DFT results

rubidium bromate (R3m, no. 160) was studied in HSE, where its optical permittivity ε_opt equals 2.64, its refractive index equals 1.63, its optical anisotropy Δn equals 0.130, its sub-gap reflectivity R equals 0.057 and its electronic dipole polarizability equals 7.61 Å³ per formula unit.
Ho6WO12 (R-3, no. 148) was studied in r²SCAN, where its 1D u_rms(Ho) at 298 K equals 0.065 Å, its 1D u_rms(W) at 298 K equals 0.055 Å and its 1D u_rms(O) at 298 K equals 0.078 Å.
ordered Sr0.5Ca0.5F2 (P4/mmm, no. 123) (at 600 K) was studied in r²SCAN, where its grain-interior phonon thermal conductivity parallel to a at 100 nm grain size equals 2.6 W/mK, its intragrain lattice thermal conductivity along b for a grain size of 100 nm equals 2.6 W/mK and its κ_L along c in a single 100 nm grain equals 2.1 W/mK.
Electrons in HfTi2O6 (C2/m) was studied in HSE06 + SOC, where its Seebeck coefficient (1e+18 cm⁻³ doping, 900 K) equals -750 μV/K, its Seebeck coefficient (1e+19 cm⁻³ doping, 900 K) equals -552 μV/K, its Seebeck coefficient (1e+20 cm⁻³ doping, 900 K) equals -356 μV/K and its Seebeck coefficient (1e+21 cm⁻³ doping, 900 K) equals -174 μV/K.
Within HSE06 + SOC, electrons in AgP3S6 (P2/c, no. 13) is found to have a Seebeck coefficient (1e+18 cm⁻³ doping, 300 K) of -599 μV/K, a Seebeck coefficient (1e+19 cm⁻³ doping, 300 K) of -402 μV/K, a Seebeck coefficient (1e+20 cm⁻³ doping, 300 K) of -210 μV/K and a Seebeck coefficient (1e+21 cm⁻³ doping, 300 K) of -63 μV/K.
Within r2SCAN+rVV10, K2MgZn2Se4 (C2/m, no. 12) is found to have a F_vib(50 K) of 24 meV/atom, a F_vib(100 K) of 19 meV/atom, a F_vib(200 K) of -5 meV/atom, a F_vib(298 K) of -40 meV/atom, a F_vib(600 K) of -191 meV/atom and a F_vib(1000 K) of -451 meV/atom.
Within r2SCAN+rVV10 and r2SCAN, Bi3InSe6 (R3m, no. 160) is found to have a dominant Raman mode frequency of 78 cm^-1, an area % of the strongest Raman peak of 25, a Raman scattering efficiency of the most intense mode of 25000 ×10⁻⁹ per cm per sr, a summed Raman efficiency ΣS_i (all peaks) of 100000 ×10⁻⁹ per cm per sr and an average electronic dielectric constant of 13.88.
RhSeF (C2/m, no. 12) was studied in r2SCAN and r2SCAN+rVV10, where its low-frequency dielectric constant equals 12.5.
Within r2SCAN+U, CrVMo2O6 (R3, no. 146) is found to have a F_vib(50 K) of 70 meV/atom, a F_vib(100 K) of 69 meV/atom, a F_vib(200 K) of 63 meV/atom, a F_vib(298 K) of 50 meV/atom, a F_vib(600 K) of -27 meV/atom and a F_vib(1000 K) of -183 meV/atom.
Within PBEsol on HSE06 bands + SOC, holes in chalcopyrite silver aluminum disulfide (remark: At their thermal speed the carriers would travel less than 0.5 nm between collisions, so transport in bands, which the calculation assumes, doesn't hold) is found to have a DOS effective mass including valley degeneracy at room temperature of 6.0 m_0, an effective density of states N_eff at room temperature of 36 ×10¹⁹ per cm³, a modelled thermoelectric power at 1 × 10¹⁸ carriers/cm³ and 300 K of 680 μV/K, a modelled peak thermoelectric power factor at room temperature of 9.8 μW/(cm K²), an optical permittivity ε_opt of 5.10 and a static dielectric constant ε_0 of 7.6.
Within HSE06 + SOC, 4H-stannic selenide is found to have a 600 K intrinsic carrier concentration of 6.2e+15 cm⁻³ and a 900 K intrinsic carrier concentration of 3.5e+17 cm⁻³.
Bi2OSe2 (Cmc2_1, no. 36) (at 300 K) was studied in r2SCAN+rVV10, where its lattice thermal conductivity κ_L in the a direction equals 1.4 W/mK, its lattice thermal conductivity along the b axis equals 0.67 W/mK and its lattice thermal conductivity along the c axis equals 0.67 W/mK.
ordered NaMgAs0.5P0.5 (P4mm, no. 99) (at 300 K) was studied in r²SCAN, where its grain-interior phonon thermal conductivity parallel to a at 100 nm grain size equals 1.8 W/mK, its intragrain lattice thermal conductivity along b for a grain size of 100 nm equals 1.8 W/mK and its κ_L along c in a single 100 nm grain equals 0.92 W/mK.
Within GGA-PBEsol, MgCo (Fd-3m) is found to have a plasma frequency of the majority-spin carriers of 2.5 eV, a density of states at the Fermi energy in the majority spin channel of 0.20 per eV per atom, an EPC constant λ (majority spin) of 0.14, a λ_tr (majority spin) of 0.14, a spin-resolved plasma frequency (minority channel) of 1.3 eV and a density of states at the Fermi energy in the minority spin channel of 0.95 per eV per atom.
SrCu2Si2 (I4/mmm, no. 139) was studied in r²SCAN, where its intraband plasma frequency Ω_p equals 5.8 eV, its rms Fermi velocity equals 0.85 ×10⁶ m/s, its logarithmic average phonon frequency ω_log equals 20 meV, its coupling-weighted RMS phonon energy equals 26 meV, its λ⟨(ħω)²⟩ equals 210 meV² and its median phonon energy weighted by α²F(ω)/ω equals 19 meV.
Within r2SCAN + SOC, electrons in CaRh2B2 (Fddd, no. 70) (remark: The undoped crystal's own electrons and holes change the coefficient by 10 μV/K or more up to 10²¹ per cm³ at 300 K, up to 10²¹ at 600 K and up to 10²¹ at 900 K, and the second set's often at heavier doping and lower temperature too. Those values, of which some even have their sign reversed, hang on the overlap, and on giving electrons and holes the same relaxation time. r2SCAN can close a real gap. HSE06 gives these bands no gap) is found to have a largest ratio of power factor to scattering time at 600 K of 0.0054 ×10¹⁰ W/(m K² s) and a largest ratio of power factor to scattering time at 900 K of 0.15 ×10¹⁰ W/(m K² s).